DFT results

AM05 run on InZrTe (P4/nmm) (remark: doubtful: it includes the strain energy of another functional's geometry) finished: formation energy per atom = -0.32 eV per atom
RS-DDH run on Rb2AuInBr4 (P2/m) finished: calculated smallest valence-to-conduction band gap at the same k-point = 4.569 eV
r2SCAN meta-GGA run on Al₆As₅Sb (P3m1), biaxial ε_∥ = -3%, (0001) plane finished: cell volume per atom = 22.8 Å³ per atom
optB88-vdW run on VO (P4/nmm) (remark: without LO-TO splitting) finished: highest optical phonon frequency at Γ = 499 cm^-1
PET-MAD-S 1.6 (machine-learned potential) run on YRhC₂ (Amm2) finished: lowest zone-center optical phonon frequency (negative if imaginary) = 167.3 cm^-1
WC run on MgIn₂Se₄ (I4̄2m), biaxial ε_∥ = -0.8%, (110) plane finished: calculated electronic band gap = 0.85 eV
r2SCAN+SOC run on SbGa3P3As (R3m) finished: formation energy per atom = -0.21 eV per atom
TM run on WNb₂AlC₂ (P3m1) finished: electronic DOS in a window of about ±0.4 eV centered on the Fermi energy = 0.424 states/eV per atom
HSE06 hybrid DFT run on CdSnF₆ (Fm3̄m) finished: calculated smallest valence-to-conduction band gap at the same k-point = 5.948 eV
LC-ωPBE run on Ba₂AuP (R3m) finished: calculated electronic band gap = 5.14 eV
CHGNet 0.3.0+D3(BJ) (machine-learned potential) run on CuGaI₄ (I4̄), P = 1 GPa finished: lowest zone-center optical phonon frequency (negative if imaginary) = 30.82 cm^-1
SCAN+rVV10 run on Heusler FeCo₂Ga, under uniaxial strain of +1.5% in the [111] direction, other dimensions fixed finished: electronic DOS in a window of about ±0.2 eV centered on the Fermi energy = 0.352 states/eV per atom, avg. Fermi velocity v_F = 5.215 10⁵ m/s, spin polarisation in the vicinity of the Fermi level = 10.51 %, maximum local spin moment = 2.889 Bohr magnetons, E_strain = 3.016 meV per atom, uniaxial stress σ (positive in tension) = 5.832 GPa
MACE-MPA-0 (machine-learned potential) run on BaNiSnGe₂ (I4mm) finished: G_VRH = 32.86 GPa, isotropic Young's modulus in the Voigt–Reuss–Hill (VRH) scheme = 84.27 GPa, elastic constant C11 = 106.8 GPa, elastic constant C12 = 44.47 GPa, elastic constant C13 = 43.75 GPa, elastic constant C33 = 103.1 GPa
r2SCAN meta-GGA run on YNiHgGe₂ (I4̄m2) finished: formation energy per atom = -0.32 eV per atom
WC run on Mg₄CdZnO₆ (P3̄m1) (remark: doubtful: it includes the strain energy of another functional's geometry) finished: formation energy per atom = -2.43 eV per atom
TASK run on SrNa2SiS3Se (Cm) finished: conduction-band effective mass = 0.64 m_e
optB86b-vdW run on ZrAl2Ga (P4/mmm) finished: formation energy per atom = -0.47 eV per atom
r2SCAN meta-GGA run on LaAgAlSi₂ (I4mm) finished: formation energy per atom = -0.36 eV per atom
OFR2 run on Ti₂AgZnGa₂ (P6̄m2), P = 12 GPa finished: cell volume per atom = 14.3 Å³ per atom
PET-OMat-S (machine-learned potential) run on Sr₂Mg₂HfScAu₄ (C222), lattice parameters set to Sr₂Mg₂HfScPt₄ values finished: lowest zone-center optical phonon frequency (negative if imaginary) = 47.31 cm^-1
HSE06 hybrid DFT run on Tl₂GeClBr₃ (Immm) finished: calculated smallest valence-to-conduction band gap at the same k-point = 1.727 eV
r2SCAN meta-GGA run on ScCuSi (P6₃/mmc), biaxial ε_∥ = -1.6%, (0001) plane finished: lattice constant a = 3.973 Å, c = 6.906 Å, density ρ = 4.806 g/cm^3, nearest-neighbor distance averaged over all atoms = 2.486 Å, d_min(Sc–first shell) = 2.871 Å, longest Sc–X distance (X = first-shell neighbor) = 2.871 Å; vs experiment: unstrained ScCuSi (TiNiSi type, Pnma): density 4.81 g/cm³ (X-ray density, X-ray diffraction)
PET-MAD-S 1.6 (machine-learned potential) run on SiC (Imm2), P = 15 GPa finished: lowest zone-center optical phonon frequency (negative if imaginary) = 283.2 cm^-1, lattice thermal conductivity (κ_xx + κ_yy + κ_zz)/3 at 300 K = 355.1 W m⁻¹ K⁻¹, average κ_L at 300 K (isotopically pure) = 397.1 W m⁻¹ K⁻¹; vs experiment: SiC (6H, P63mc) at ambient pressure: thermal conductivity 4.9 W/(cm K), or 490 W/(m K) (298 K)
MEAM (force field) run on L10 VPt, under uniaxial strain of +2% in the [001] direction, other dimensions fixed (remark: without LO-TO splitting) finished: highest optical phonon frequency at Γ = 271 cm^-1
r2SCAN meta-GGA run on CaIr₂SiPb (I4mm), lattice parameters set to CaIr₂SiGe values finished: lowest zone-center optical phonon frequency (negative if imaginary) = 100.1 cm^-1
PBEsol+D3(BJ) run on CsKHgSe₂ (I4̄m2) finished: cell volume per atom = 30.3 Å³ per atom
DFT-LDA run on LiH₃O₂ (C2/m) (remark: doubtful: it includes the strain energy of another functional's geometry) finished: formation energy per atom = -1.54 eV per atom; vs experiment: formation enthalpy -188.77 kcal/mol (single crystal, 298 K)
MACE-MPA-0 (machine-learned potential) run on TiTe (P-6m2) finished: formation energy per atom = -0.60 eV per atom
GGA-PBEsol run on Na2ZnSnSe3S (Cm) finished: isotropic aggregate V_S = 1.231 km s⁻¹, θ_D from the mean sound velocity = 138.2 K
evGW0@r2SCAN run on CaAgI₂Br (C2) finished: calculated electronic band gap = 4.36 eV
optB86b-vdW run on Pb3Sn2SeTe4 (I4mm), at 1.5 GPa (remark: doubtful: the gap is so narrow that the bands may be crossed or inverted) finished: calculated smallest valence-to-conduction band gap at the same k-point = 0.064 eV
PET-OMat-S (machine-learned potential) run on WIr2Ga (P4/mmm) finished: cell volume per atom = 14.7 Å³ per atom